Simulation summary

P substituting for As (site 5 of 7) in InGa6As7 [Cm] (1 in 21) was studied in PBEsol, where its substitutional energy equals -0.1 eV.